Task: estimate the r²SCAN+rVV10 result for monolayer AlInTe3 in the α-In2Se3 structure with atomic sequence Te–Al–Te–In–Te from bottom to top (reaction coordinate s = path length over all atoms, coherent switching at fixed lattice starting with the fourfold metal below and sixfold above, polar form: fourfold metal below) (remark: not checked against measurements).
Answer: middle anion height relative to the mean metal height, up positive, at s = 5.06 Å -0.55 angstrom